Computed values

C2 Cd1 N2 S2 in C2/c, lattice fixed to that of CaC2N2S2
functional: r2SCAN
mean nearest-neighbour distance: 1.492 angstrom
average Cd-site bond length (4 nearest neighbors): 2.498 angstrom

Ag3 Cd1 Ti4 Zr4 in I4mm, lattice fixed to that of Zr4Ti4CuAg3
functional: r2SCAN
mean nearest-neighbour distance: 2.825 angstrom
average Cd-site bond length (14 nearest neighbors): 3.113 angstrom

As1 Be2 N3 in Cmc21, lattice fixed to that of Be2PN3
functional: HSE06
mean nearest-neighbour distance: 1.689 angstrom
average As-site bond length (4 nearest neighbors): 1.761 angstrom

AlIrLi2 in I4/mmm, on the lattice of MgIrLi2
functional: r2SCAN
mean nearest-neighbour distance: 2.706 angstrom
average Al-site bond length (12 nearest neighbors): 2.739 angstrom

Au2 Br1 Cl1 I4 in Pm
functional: r2SCAN
remark: doubtful
mean nearest-neighbour distance: 2.564 angstrom

PtB (platinum monoboride) in I4/mmm, shear strain of +3.6% between the [110] and [001] directions
functional: r2SCAN
mean nearest-neighbour distance: 1.934 angstrom
shortest B–X distance (X in the first shell): 1.708 angstrom
distance from boron to the furthest atom in its first coordination sphere: 1.708 angstrom

Ag4 As2 Cd1 in R-3m, lattice fixed to that of MgAg4As2
functional: r2SCAN
mean nearest-neighbour distance: 2.738 angstrom
average Cd-site bond length (14 nearest neighbors): 3.136 angstrom

Lu1 Se5 in Cmcm, (010) biaxial strain, ε∥ = +3%, ε⊥ = 0
functional: r2SCAN+D3(BJ)
mean nearest-neighbour distance: 2.634 angstrom
shortest Se–X distance (X in the first shell): 2.399 angstrom
distance from selenium to the furthest atom in its first coordination sphere: 3.029 angstrom